DFT results

| formula | symmetry | functional | remark | ΔEf [eV/atom] |
|---|---|---|---|---|
| Sn4Te3Se | Pm-3m | rMS-RPBEl | - | -0.26 |
| monoclinic Cu2HgSnSSe3 | No. 8 | PET-OMat-S+D3(BJ) (machine-learned potential) | - | -0.26 |
| orthorhombic BaCaCu4O6 | No. 25 | r²SCAN | - | -1.52 |
| orthorhombic Co4Ta2Si3Ge | No. 38 | LDA | doubtful: it includes the strain energy of another functional's geometry | -0.49 |
| rhombohedral Sb8Te3 | No. 166 | r²SCAN+rVV10 | - | -0.05 |
| Sr3Ge2O7 | I4/mmm | r²SCAN | - | -2.62 |
| tetragonal K2Ga3 | No. 139 | GGA-PBEsol | - | -0.16 |
| In3Ga4PAs6 | R3m | r²SCAN | - | -0.39 |
| trigonal Hf2SSe3 | No. 156 | PET-OMat-S+D3(BJ) (machine-learned potential) | - | -1.43 |
| rhombohedral Sc2Rh4ZnSn | No. 166 | r²SCAN+rVV10 | - | -0.93 |
| triclinic TaVSn2Se8 | No. 2 | PET-OMat-S (machine-learned potential) | doubtful: it includes the strain energy of another functional's geometry | -0.49 |
| trigonal TaW3S7Se | No. 156 | rev-vdW-DF2 | - | -0.96 |